Computed values

(010)-oriented SnGe4Te5 surface (space group Cm, no. 8), 6.3 Å film
functional: PBE
remark: doubtful: the cell's symmetry or starting geometry may have kept it from a lower structure
ionization potential: 4.61 eV

Mo3S4SeTe (space group Cm, no. 8), two-dimensional crystal, 1 layer
functional: r2SCAN+D3(BJ)
remark: doubtful
ionization potential: 5.50 eV

(10-10)-oriented cinnabar mercury telluride surface (space group P3_121, no. 152), 6.8 Å film
functional: PBE
ionization potential: 4.80 eV
experiment: HgTe (F-43m): ionisation energy 5.5 eV (photoelectric threshold)

(001)-oriented m-zirconia surface, 10.6 Å film
functional: r2SCAN
remark: doubtful: the cells may differ in a second way, such as a distortion that only some of them made, so their differences needn't come from the stated change
ionization potential: 7.42 eV